DFT results

formula & system & method & remark & energy change on moving the solute from a substitutional site in bulk CuAl2 to the most stable segregation site [eV] \\
\hline
Mn substituting for Al at the coincidence interface of Al-terminated θ-CuAl2(001) with N-terminated WC-type TaN(0001) & one solute atom per 1.08 nm², matched at 3:15 surface cells, rotated by 15°, TaN strained by 0.1% and -3.7% & RPBE & not checked against measurements; an idealized interface, with no sites tried inside the TaN & -0.70 \\